WC predicts that ordered Cd0.25Mg0.75Se (Cm, no. 8) has a volume of 27.3 A^3/atom. PBEsol gives TiCrCoNiSb2 (R3m) (2 + 2 superlattice) a volume of 16.4 A^3/atom. MACE-MPA-0 (machine-learned potential) gives TaInSeS (Pmm2) (1 + 1 superlattice) a volume of 23.1 A^3/atom. PBE gives RbKCl2 (P4/mmm) (2 + 2 superlattice) a volume of 29.8 A^3/atom. PET-OMAD-S (machine-learned potential) gives Ti2V2Si3Pd (Pmmm, no. 47) (remark: doubtful: it relaxed to a cell whose proportions differ from the given one's by over 8%) a volume of 13.5 A^3/atom. PBEsol gives ordered Hf0.5Ti0.5Si (Pmc21, no. 26) (1/1 superlattice) a volume of 15.8 A^3/atom. rSCAN predicts that TaNbCN (P3m1, no. 156) (2/2 superlattice) has a volume of 11.1 A^3/atom. WC predicts that GaAlNAs (P3m1) has a volume of 16.5 A^3/atom.